Simulation summary

compound; symmetry; system; functional; remark; result
HF/Si(111)-(2×2) (adatoms plus rest atoms) at 3.9 HF nm⁻², from the clean surface; -; A = 1.53 nm² per surface cell; r²SCAN+rVV10; a rebuilt layer, which a real surface needn't reach; number of back bonds broken in the simulation cell 6
P42/nmc La:HfO₂ (6.25% La on the cation sublattice, 1.56% compensating V_O on the O sublattice, dopants filling adjacent (010) cation planes in sequence, indexed in the polar-phase cell); -; variable-cell relaxation to zero stress, Hf₃₀La₂O₆₃ supercell; r²SCAN+rVV10; the tetragonal cell is distorted, and is tetragonal only on average; "mean BEC of La 4.28 e; mean BEC of Hf 5.21 e; mean BEC of O -2.62 e"
amorphous Al₂O₃ with no adsorbates or capping groups; -; etch step CH2F2(g) → CH2F (on 1 Al and 1 O) + F (on 1 Al) (CH2F2 breaking its C-F bond), 1.11 nm² slab model; RPBE//r²SCAN+rVV10; "not checked against measurements; one patch of a glass that a learned potential made"; "reaction barrier measured from the adsorbed initial state 0.86 eV; ΔE‡ measured from the separated reactants 0.63 eV; ΔE‡_rev 2.60 eV"
ZnO (zinc monoxide); -; B replacing O (B_{O}), 1×10²⁰ cm⁻³ defects in the +3 charge state, B displaced on relaxation into an interstitial–vacancy-like pair, without phonon–carrier scattering; r²SCAN + T-matrix and Boltzmann transport; "this method missed its lab check on dopants that give free carriers; the defect's scattering is probably a little low; the longest shear waves are probably too slow"; "mode-averaged phonon-defect scattering rate at ν = 0.5 THz 0.42 ns⁻¹; mode-averaged phonon-defect scattering rate at ν = 1 THz 5.7 ns⁻¹"
180° polarization domain wall on (101̄0) in wurtzite-structure CuBr; -; IDB* running along the zigzag direction; LDA on r²SCAN+rVV10 geometries; "not checked against measurements; the functionals may have ended in unlike forms of the wall; a lower form on the path isn't counted"; domain wall energy -24.1 mJ/m²
wurtzite AlN(0001) capacitor with short-circuited Pt(111) electrodes; -; 8 cation planes thick, fcc Pt strained to fit the film, abrupt single-domain model, with 1 N added for each outermost cation at its top interface, polarized away from the top interface, planes counted from the interface that the polarization points away from; r²SCAN+rVV10; "not checked against measurements; an electrode reconstructed"; "LDOS at EF (cation plane 1) 0.00036 per eV per cation; LDOS at EF (cation plane 2) 0.00016 per eV per cation; LDOS at EF (cation plane 3) 1.8e-05 per eV per cation; LDOS at EF (cation plane 4) 2.3e-05 per eV per cation; LDOS at EF (cation plane 5) 0.00010 per eV per cation; LDOS at EF (cation plane 6) 0.00056 per eV per cation"
one S atom on free-standing graphene with a single C vacancy whose 3 rim atoms are replaced by N; -; -; RPBE-D3(0) on r²SCAN+rVV10 geometries; "r2SCAN+rVV10 missed the one such barrier measured; bonds of the sheet break open; the atom probably desorbs more easily than it passes; partly strain, at r2SCAN+rVV10's lattice constant"; energy barrier from its landing spot through the sheet to the opposite side 2.96 eV
3C-carborundum; No. 216; B-P pair (B_{C}–P_{Si}), 3C polytype, charge +1, spin 1/2, about Cs symmetry, nucleus: C with 4 Si at 1.87 to 1.89 Å, 3.15 Å from the atom with the most spin, mean of 2 alike; r²SCAN on HSE06 geometries; probably depends on the cell's size; net unpaired spin inside the atomic Voronoi polyhedron 0.022 electrons
zincblende zinc monosulfide; -; As replacing Zn (As_{Zn}); G0W0@r²SCAN + r²SCAN relaxation energies; "the host's gap may be too narrow; not converged with the cell's size; not checked against measurements"; "(2+/+) CTL above the VBM 0.52 eV; (+/0) CTL above the VBM 2.26 eV; (0/-) CTL above the VBM 3.00 eV"
oxygen vacancy near the interface between amorphous Al₂O₃ and ZnO(112̄0); -; mixed Al/Zn coordination (2 Al, 1 Zn), 0.5 Å inside a-Al₂O₃ from interface 1; TASK; "one site in one model; shallow levels aren't counted; a lower structure may be missing"; thermodynamically stable charge state for all Fermi levels in the ZnO gap 2 e
hafnon (hafnium(IV) silicate); -; Co replacing Hf (Co_{Hf}), charge +1, spin 3, about C1 symmetry, nucleus: O with 1 Si at 1.62 Å, 1 Co at 2.03 Å and 1 Hf at 2.11 Å, 2.03 Å from the atom with the most spin; r²SCAN on HSE06 geometries; "a lower, rearranged state exists; the ground state is unsure; in a test radical the isotropic part was over 25% off the all-electron value"; "¹⁷O isotropic hyperfine coupling constant -10.6 MHz; ¹⁷O anisotropic HFCC A_aniso (A∥ = A_iso + 2A_aniso) -4.64 MHz"
adsorbed H atom on the Si-terminated Mo₃Si(110) surface precovered with 11.1 C atoms/nm²; -; lateral cell area: 1.35 nm²; optB88-vdW//rev-vdW-DF2; "the same calculation in rev-vdW-DF2 missed its lab check on clean surfaces; the surface itself rearranges; the layer rearranges into a lower form than its reference; may include a further rebuilding of the surface"; "formation energy E_f with respect to gaseous H₂ -0.41 eV; adsorption energy relative to that on the clean surface (positive = destabilized) -0.39 eV"
Si₀.₅Ge₀.₅(001)-(2×1) at the Si in-plane lattice parameter (ε = −2.0%), otherwise clean; -; "reaction Si2H5* → SiH2* + SiH3* (decomposition of an adsorbed fragment; the group's SiH3 moves to a surface Si atom that is two bonds from its site, and its Si atom bonds to a surface Ge atom that is two bonds from its site) at the two atoms of one dimer (Si-Si2H5 and Si-H), lateral cell area of 2.36 nm²"; RPBE//r²SCAN+rVV10; "not checked against measurements; one random arrangement of the alloy; other bonds change too; the product isn't quite the equation's; the reference surface isn't in its lowest form"; energy of reaction 1.59 eV
amorphous In-Ga-Zn oxide (In:Ga:Zn = 1:4:1); -; "Ga atom (bonded to 5 O and 1 H; to 5 O without the defect; 1.92 Å from the defect) at an O vacancy holding one H (charge -1; as H on metal; the missing O was bonded to 2 Ga; nearest metals Ga at 1.9 Å, Ga at 2.3 Å, Zn at 2.6 Å, Ga at 2.9 Å and Zn at 3.0 Å)"; LAK on r²SCAN geometries; "such values missed their lab check; a learned potential made the glass; metals trap two of the electrons, and in HSE06 such forms are almost never as stable as charge +1"; C_Q(⁷¹Ga) 29.1 MHz
amorphous oxide of Ga and Zn in the atomic ratio 1:2; -; "Zn atom (bonded to 4 O; 3.85 Å from the defect) at an O vacancy (charge +2; the missing O was bonded to 2 Ga and 2 Zn; nearest metals Zn at 2.1 Å, Ga at 2.2 Å, Ga at 2.5 Å, Zn at 2.6 Å and Zn at 3.1 Å)"; LAK on r²SCAN geometries; "such values missed their lab check; a learned potential made the glass; includes a lasting rearrangement of the glass"; ⁶⁷Zn quadrupole coupling constant (C_Q) 23.6 MHz
monoclinic hafnium(IV) oxide; -; C-Sc pair (C_{O}–Sc_{Hf}), charge +1, spin 1, on the O site with 3 Hf at a mean 2.08 Å, about C1 symmetry, nucleus: C with 1 O at 1.32 Å, 1 Sc at 2.31 Å and 2 Hf at 2.45 to 2.46 Å, part of the defect and with the most spin; HSE06; the ground state is unsure; "smallest-magnitude principal component of the carbon-13 HFC tensor -12.3 MHz; middle principal component of the carbon-13 HFC tensor (ordered by magnitude) 73.3 MHz; largest-magnitude principal value of the ¹³C hyperfine tensor 87.1 MHz; core spin-polarisation contribution to the ¹³C Fermi contact term -67.3 MHz"
Si₃N₄ on polar-face GaN; -; "N vacancy (charge +1; 3.4 Å into the amorphous Si3N4 from the interface at the Ga face (0001) of GaN; nearest its centre are Si at 1.6 Å, Si at 1.6 Å and Si at 2.2 Å) in a stack"; PBEsol on HSE06 geometries; "atoms' shifts narrowly missed their lab check; one small model of the interface"; "initial-state shift in the 2p binding energy of one silicon atom caused by the defect centered 3.3 Å away 0.52 eV; initial-state shift in the 2p binding energy of one silicon atom caused by the defect centered 3.4 Å away 0.49 eV"
initially bare cubic TaN(100), after replacing 1.3 N per nm² by 2 O each; -; 0.77 nm² cell; r²SCAN+rVV10; "a rebuilt layer, which a real surface needn't reach; from a provisional projection; r2SCAN+rVV10's magnetism here may be an artefact; the starting surface has a lower form"; "mean O-Ta ICOHP for added oxygen bonded to 2 Ta -7.12 eV; mean BO(O–Ta) by ICOBI, added O bonded to 2 Ta 0.91"
amorphous SiO2 with 4.1 Si-CH3 per nm²; -; adsorbed atomic F, coverage 0.69 per nm²; r²SCAN on r²SCAN+rVV10 geometries; "one small patch, and a learned potential made the glass; at best metastable, as a reacted form is lower"; ΔVL on adsorption with respect to the adsorbate-free substrate 0.07 eV
Al₂S₂Se quintuple layer of α-In₂Se₃ type (S-Al-Se-Al-S from the top); -; fixed-lattice homogeneous switching; HSE06 on r²SCAN+rVV10 geometries; "not checked against measurements; not at this method's own saddle"; polarization reversal barrier 71.78 meV per 5-atom cell
amorphous multicomponent oxide with In, Ga and Zn cations in a mole ratio of 3:1:1; -; "Ga atom (bonded to 5 O; 3.81 Å from the defect) at an O vacancy with one H 4.0 Å away (charge -1; as H on metal; the missing O was bonded to 2 In and 2 Zn; the metals nearest to the vacant site are Ga at 1.6 Å, In at 1.6 Å, Zn at 2.1 Å, Ga at 3.2 Å and Zn at 3.4 Å)"; r2SCAN; "not checked against measurements; a learned potential made the glass; it may ionize in a larger cell; metals trap two of the electrons, and in HSE06 such forms are almost never as stable as charge +1; without the cell's charged background, about 0.2 eV higher per unit of positive charge; with the core hole its sign may differ"; "initial-state chemical shift of the Ga 1s binding energy from its mean in the defect-free film -0.17 eV; defect-induced initial-state shift in the Ga 1s binding energy of the same atom 0.09 eV"
the reaction Rh(acac)(cod)* → Rh(CH3C(O)CHC(CH2)O)(cod)* + H* on Rh(100); -; acac: acetylacetonate, cod: 1,5-cyclooctadiene; rev-vdW-DF2; "this method puts whole depositions too far uphill; a bond is so stretched that an adsorbate may be little more than its pieces"; energy change of the surface reaction, each species adsorbed on its own -0.30 eV
bare InP(110); -; "etch step *PH2 + *PH → *P + PH3(g) (PH3 forming from PH2 and a neighbouring PH; once the site has reacted with 3 HCl), 1.47 nm² cell"; HSE06-D3(BJ)//r²SCAN+rVV10; "not checked against measurements; a better way to the gas may need less; the reference surface relaxed to a lower form"; energy change on desorption of the gaseous product 1.33 eV
monoclinic zirconium(IV) oxide; -; Pt replacing Zr (Pt_{Zr}), net spin moment: 1 μB for charge -1, 0 μB for charge -2, metastable defect configuration for charge -2; HSE06; "one charge is never the lowest (negative U); the host also self-traps holes; such values missed their lab check"; emission linewidth at 0 K for hole capture by the -2 charge state 0.53 eV
β-Ga2O3; C2/m; Be on Ga's site next to Hf on Ga's site, charge +1, spin 1/2, on the Ga site with 4 O at a mean 1.84 Å and the Ga site with 6 O at a mean 2.00 Å, about C1 symmetry, nucleus: Ga with 6 O at 1.91 to 2.11 Å, 2.11 Å from the atom with the most spin; HSE06; the isotropic part lacks core polarization; "⁶⁹Ga isotropic hyperfine coupling -45.4 MHz; Ga-69 dipolar hyperfine constant A_dip (A∥ = A_iso + 2A_dip) -0.79 MHz"
amorphous Si₃₀B₈O₇₂ (borosilicate glass, 4 B : 15 Si); -; one HF molecule, at one cell's bottleneck, in a ring of 6 Si, 2 B and 8 O atoms, centred 2.03 Å from the nearest atom of the undisturbed glass, closest contact H to O 1.54 Å; transition-state theory on r²SCAN+rVV10; "not checked against measurements; the glass is a bond-switching model; may hold only below about 10^3 Pa; uncertain by an order of magnitude or more; a real film may be far more permeable"; base-10 logarithm of the gas permeability of that cell in mol/(m·s·Pa) at 25 °C in the dilute limit -17.7
amorphous multicomponent oxide with In, Ga and Zn cations in a mole ratio of 4:1:1; -; "Zn atom (bonded to 4 O; 2.43 Å from the defect) at interstitial H (charge +1; as a hydroxyl; nearest metals Zn at 2.4 Å, Ga at 2.5 Å, In at 2.6 Å, In at 2.8 Å and In at 2.9 Å)"; LAK on r²SCAN geometries; "such values missed their lab check; a learned potential made the glass; the sign means little, as η is near 1"; ⁶⁷Zn quadrupole coupling constant (C_Q) -20.9 MHz
amorphous In-Ga oxide (In:Ga = 1:2); -; "O atom (of a hydroxyl; neighbours Ga at 1.85 Å (which has 4 O), In at 2.35 Å (6 O), In at 2.49 Å (6 O); H at 1.013 Å; 1.01 Å from the defect) at interstitial H (charge +1; as a hydroxyl; nearest metals Ga at 2.4 Å, In at 2.8 Å, Ga at 2.8 Å, In at 3.0 Å and Ga at 3.1 Å), 1 eV broadening, energy scale calibrated to ZnO's measured peak"; r²SCAN with a full core hole; "such values missed their lab check; a learned potential made the glass"; "O K-edge absorption onset at a cross section of 0.25 Mb 533.39 eV; O K-edge XAS centroid (528–548 eV) 539.54 eV; O K-edge XANES peak energy (peak 1 of 5) 535.4 eV; energy position of oxygen K-edge XANES peak 2 of 5 538.0 eV; energy of the 3rd of 5 peaks in the O K-edge XAS spectrum 540.0 eV; O K-edge XAS peak position (4th of 5 peaks) 542.7 eV"
beryllium-doped ZrO₂, antipolar orthorhombic phase (Pbca), 3.12% of cation sites doped, 1.56% of oxygen sites vacant as compensation; -; εxx = εyy = -2% referred to the polar phase's (001) plane, this phase's own lowest-energy orientation, one SQS realization, Zr₃₁BeO₆₃; r²SCAN+rVV10; not checked against measurements; ΔE relative to the polar Pca2_1 film -41.9 meV per formula unit
amorphous multicomponent oxide with In, Ga and Zn cations in a mole ratio of 5:1:6; -; 36 Zn atoms, quenched sample no. 7, free of defects; r2SCAN; "not checked against measurements; a learned potential made the glass"; "site-averaged Zn 1s binding energy shift ΔEB neglecting final-state effects for the 27 atoms with a first coordination shell of 4 O, relative to the overall Zn average 0.07 eV; site-averaged Zn 1s binding energy shift ΔEB neglecting final-state effects for the 8 atoms with a first coordination shell of 5 O, relative to the overall Zn average -0.19 eV"
an O dangling bond (backed by one Hf) with added H near the interface of amorphous HfO2 on monolayer MoS2; -; 2.0 Å into the amorphous HfO2 from interface 1; HSE06+D3(BJ); "one site in one model; a lower structure may be missing; not checked against measurements"; "energy released on binding a free H atom, with the defect in charge state 0 both before and after 5.33 eV; binding energy (positive if bound) relative to a free H atom, Fermi level at the VBM of monolayer MoS₂ 4.39 eV; binding energy (positive if bound) relative to a free H atom, Fermi level at mid-gap of monolayer MoS₂ 5.11 eV; binding energy of H relative to the free atom (positive = bound), Fermi energy at the conduction band edge of monolayer MoS₂ 4.05 eV"
F on 1L 1T-PtSe₂ (one adsorbed atom); -; -; r²SCAN+rVV10; not checked against measurements; ΔE_ads from the free atom (negative = exothermic) -2.050 eV